Computed values

[HSE06 on r2SCAN geometries] amorphous InGaZnO₄ cooled from the melt at 3 K/ps, Zn atom (bonded to 4 O at 1.94 to 2.01 Å), defect-free, melt-quenched sample 3 (remark: such values missed their lab check; a learned potential made the glass): zinc-67 quadrupolar coupling C_Q = 16.0 MHz